At the PBEsol level, HfZn2SiO6 (R3) shows a reciprocal of the direction-averaged inverse hole effective mass of 1.248 m_e.